Calculated properties

Cd2TaO6B (Cmcm) | DD-r2SCANH with spin-orbit coupling | calculated bandgap energy 4.65 eV
1:2 ordered perovskite Ta2MgBa3O9, no spin | r²SCAN | calculated bandgap energy 3.89 eV